Computed values

orthorhombic Ag$_{14}$AuAs in Amm2 by r²SCAN → electric field gradient V$_{zz}$ at Au -6.02 ×10²¹ V/m², asymmetry parameter of the electric field gradient at Au 0.33, size of the Au NMR quadrupolar coupling C$_Q$ 79.6 MHz, highest-frequency Au NQR line 40.5 MHz
tetragonal WNi$_6$Au in P4/mmm by r²SCAN → electric field gradient V$_{zz}$ at W 1.70 ×10²¹ V/m², electric field gradient V$_{zz}$ at Au 1.90 ×10²¹ V/m², asymmetry parameter of the electric field gradient at Au 0.00, size of the Au NMR quadrupolar coupling C$_Q$ 25.1 MHz, highest-frequency Au NQR line 12.6 MHz
Ca2SnIrO6 in P21/c by r²SCAN → electric field gradient V$_{zz}$ at Ir -28.9 ×10²¹ V/m², asymmetry parameter of the electric field gradient at Ir 0.61, size of the Ir NMR quadrupolar coupling C$_Q$ 571 MHz, highest-frequency Ir NQR line 303 MHz
Y2Ni2Ir2P3 in I-4m2 by r²SCAN → electric field gradient V$_{zz}$ at Ir 1.98 ×10²¹ V/m², asymmetry parameter of the electric field gradient at Ir 0.26, size of the Ir NMR quadrupolar coupling C$_Q$ 39.0 MHz, highest-frequency Ir NQR line 19.7 MHz
monoclinic CaFeCl$_6$ in C2/c by r²SCAN+U+rVV10 → electric field gradient V$_{zz}$ at Ca 1.75 ×10²¹ V/m², asymmetry parameter of the electric field gradient at Ca 0.62, size of the Ca NMR quadrupolar coupling C$_Q$ 1.73 MHz, highest-frequency Ca NQR line 0.356 MHz, electric field gradient V$_{zz}$ at Fe -4.43 ×10²¹ V/m², asymmetry parameter of the electric field gradient at Fe 0.26
monoclinic Ca$_3$PtZn$_3$ in C2/m by r²SCAN → electric field gradient V$_{zz}$ at Pt -12.5 ×10²¹ V/m², asymmetry parameter of the electric field gradient at Pt 0.29
monoclinic Ca$_{16}$PdAl$_{12}$ in Cm by r²SCAN → electric field gradient V$_{zz}$ at Pd 11.5 ×10²¹ V/m², asymmetry parameter of the electric field gradient at Pd 0.74, size of the Pd NMR quadrupolar coupling C$_Q$ 183 MHz, highest-frequency Pd NQR line 50.5 MHz
hexagonal Y$_3$Rh$_2$PtSn$_3$ in P$\bar{6}$2m by r²SCAN → electric field gradient V$_{zz}$ at Pt 9.18 ×10²¹ V/m², asymmetry parameter of the electric field gradient at Pt 0.00